Within optB88-vdW//r²SCAN+rVV10, the reaction Ru(chd)(CO)3 → Ru(chd)(CO)2* + CO (Ru(chd)(CO)3 = tricarbonyl(1,3-cyclohexadiene)ruthenium) on H-capped silicon (100)-(2×1) surface, one H on each atom of the dimers (surface cell area 1.18 nm²) (remark: r2SCAN+rVV10 missed its lab check on barriers) is found to have a transition-state energy relative to the adsorbed state of 1.41 eV and an apparent barrier (transition state vs. separated reactants) of 0.76 eV.

The reaction O-H* + O-W(NtBu)2(NMe2)* → (O)2W(NtBu)2* + HNMe2 (later ligand exchange; following O-H* + W(NtBu)2(NMe2)2 → O-W(NtBu)2(NMe2)* + HNMe2; the grafted W is bonded to one O of the surface) on amorphous SiO2 with 4.1 OH groups per square nanometer (1.45 nm² supercell) was studied in rev-vdW-DF2//r²SCAN+rVV10 (remark: r2SCAN+rVV10 missed its lab check on barriers; may be largely strain; one patch of a glass that a learned potential made), where its activation barrier equals 0.61 eV, its reverse barrier from the adsorbed products equals 0.60 eV and its energetic span δE, max(E_j − E_i) with state j after state i, desorption included equals 0.72 eV.